| compound | symmetry | case | theory | result | experiment |
|---|---|---|---|---|---|
| Mg4Te3Se | Pmn21, no. 31 | - | r2SCAN+rVV10 | shear modulus 14 GPa; Young's modulus 37 GPa | - |
| Al3Si | Pm-3m, no. 221 | - | DFT (r2SCAN) | net magnetic moment 0.00 μB/atom | - |
| stannite Cu2CdGeS4 | - | - | hybrid DFT (HSE06) | calculated band gap 1.63 eV | Cu2CdGeS4 (wurtz-stannite, Pmn21): band gap = 2.0 eV (300 K, average or recommended value) |
| HgZn3Se4 | Pmn21 | Cu on Zn's site | r2SCAN+rVV10, against HSE06's band edges | defect's acceptor level, above the valence-band top 0.78 eV; defect's deepest level, from the nearer band edge 0.78 eV | - |
| Rh3SnBi2 | Cmcm, no. 63 | - | DFT (r2SCAN) | formation energy -0.28 eV/atom | - |
| YZr3Ir2 | Fd-3m, no. 227 | - | DFT (r2SCAN) | net magnetic moment 0.00 μB/atom | - |
| kotoite-type Ni3(BO3)2 | - | (112) surface plane | DFT (r2SCAN) | surface energy 1.09 J/m2 | - |
| TaW7 | Im-3m, no. 229 | Cl at an interstitial site | DFT (r2SCAN) | volume that one added Cl atom takes up 21.0 Å³; change of the cell's net moment with one Cl atom added 0.00 μB | - |
| SrRuSi2 | P21/m, no. 11 | - | r2SCAN+rVV10 with the RPA's correction | mean energy of a set of vacancies with the RPA's correction 1.97 eV | - |
| Sc2CoIn | Fm-3m, no. 225 | - | DFT (r2SCAN) | net magnetic moment 0.00 μB/atom | - |
| Sc11Ge10 | I4/mmm | (213) surface | DFT (r2SCAN) | work function 3.49 eV | - |
| Rb2Ag2ZrS4 | C222, no. 21 | neutral missing S atom | r2SCAN+rVV10 | change of the net moment by a vacancy 0.00 μB | - |